{"formula": "SrGaF6", "sg": "Fm-3m, no. 225", "xc": "r2SCAN", "Ga 4s orbital occupancy per atom": 0.4, "normalized first moment of the occupied Ga 4s projected density of states about EF [eV]": -4.54, "Ga 4p orbital occupancy per atom": 0.5, "normalized first moment of the occupied Ga 4p projected density of states about EF [eV]": -2.60, "F 2p orbital occupancy per atom": 5.6, "normalized first moment of the occupied F 2p projected density of states about EF [eV]": -1.19}
{"formula": "La4Co2Ag5", "sg": "P2/m, no. 10", "xc": "r2SCAN", "La 5d orbital occupancy per atom": 2.3, "normalized first moment of the occupied La 5d projected density of states about EF [eV]": -2.01, "La 4f orbital occupancy per atom": 0.2, "normalized first moment of the occupied La 4f projected density of states about EF [eV]": -1.74, "Co 3d orbital occupancy per atom": 7.9, "normalized first moment of the occupied Co 3d projected density of states about EF [eV]": -1.83}
{"formula": "NbWRh6", "sg": "P-6m2, no. 187", "xc": "r2SCAN", "Nb 4d orbital occupancy per atom": 4.1, "normalized first moment of the occupied Nb 4d projected density of states about EF [eV]": -3.20, "W 5d orbital occupancy per atom": 4.7, "normalized first moment of the occupied W 5d projected density of states about EF [eV]": -3.36, "Rh 4d orbital occupancy per atom": 8.2, "normalized first moment of the occupied Rh 4d projected density of states about EF [eV]": -3.26}
{"formula": "Sc2Ti4Sn3C3", "sg": "C2/c, no. 15", "xc": "r2SCAN", "C 2p orbital occupancy per atom": 3.4, "normalized first moment of the occupied C 2p projected density of states about EF [eV]": -3.21}
{"formula": "Sr2Zn3In5", "sg": "Ibam, no. 72", "xc": "r2SCAN", "Zn 3d orbital occupancy per atom": 10, "normalized first moment of the occupied Zn 3d projected density of states about EF [eV]": -7.52, "In 5s orbital occupancy per atom": 1.3, "normalized first moment of the occupied In 5s projected density of states about EF [eV]": -5.63, "In 5p orbital occupancy per atom": 2.8, "normalized first moment of the occupied In 5p projected density of states about EF [eV]": -2.62}
{"formula": "SrAlSn2", "sg": "P2_1/m, no. 11", "xc": "r2SCAN", "Al 3p orbital occupancy per atom": 2.3, "normalized first moment of the occupied Al 3p projected density of states about EF [eV]": -3.88, "Sn 5s orbital occupancy per atom": 1.5, "normalized first moment of the occupied Sn 5s projected density of states about EF [eV]": -7.59, "Sn 5p orbital occupancy per atom": 3.0, "normalized first moment of the occupied Sn 5p projected density of states about EF [eV]": -2.89}
{"formula": "Ni6RhPt5", "sg": "Immm, no. 71", "xc": "r2SCAN", "Ni 3d orbital occupancy per atom": 8.7, "normalized first moment of the occupied Ni 3d projected density of states about EF [eV]": -2.07, "Rh 4d orbital occupancy per atom": 8.3, "normalized first moment of the occupied Rh 4d projected density of states about EF [eV]": -2.84, "Pt 5d orbital occupancy per atom": 9.0, "normalized first moment of the occupied Pt 5d projected density of states about EF [eV]": -3.71}
{"formula": "TlAg2IBr2", "sg": "P21/m", "xc": "r2SCAN+rVV10", "Tl 6s orbital occupancy per atom": 2.0, "occupied Tl 6s band center relative to the valence band maximum [eV]": -3.75, "Tl 6p orbital occupancy per atom": 0.8, "Ag 4d orbital occupancy per atom": 9.9, "occupied Ag 4d band center relative to the valence band maximum [eV]": -2.90, "I 5p orbital occupancy per atom": 5.3}
{"formula": "Th2Pd2In", "sg": "P4/mbm, no. 127", "xc": "r2SCAN", "Th 6d orbital occupancy per atom": 2.7, "normalized first moment of the occupied Th 6d projected density of states about EF [eV]": -2.47, "Th 5f orbital occupancy per atom": 0.5, "normalized first moment of the occupied Th 5f projected density of states about EF [eV]": -1.97, "Pd 4d orbital occupancy per atom": 9.1, "normalized first moment of the occupied Pd 4d projected density of states about EF [eV]": -3.83}
{"formula": "LaRu2As2", "sg": "I4/mmm", "xc": "r2SCAN", "La 5d orbital occupancy per atom": 2.1, "normalized first moment of the occupied La 5d projected density of states about EF [eV]": -2.89, "La 4f orbital occupancy per atom": 0.2, "normalized first moment of the occupied La 4f projected density of states about EF [eV]": -1.83, "Ru 4d orbital occupancy per atom": 7.4, "normalized first moment of the occupied Ru 4d projected density of states about EF [eV]": -2.71}
{"formula": "Y3Ir3Ga", "sg": "Cmcm, no. 63", "xc": "r2SCAN", "Ga 4p orbital occupancy per atom": 2.2, "normalized first moment of the occupied Ga 4p projected density of states about EF [eV]": -3.52}
{"formula": "YRh2Al2", "sg": "P4/nmm, no. 129", "xc": "r2SCAN", "Y 4d orbital occupancy per atom": 1.8, "normalized first moment of the occupied Y 4d projected density of states about EF [eV]": -2.70, "Rh 4d orbital occupancy per atom": 8.5, "normalized first moment of the occupied Rh 4d projected density of states about EF [eV]": -2.77, "Al 3p orbital occupancy per atom": 2.1, "normalized first moment of the occupied Al 3p projected density of states about EF [eV]": -3.14}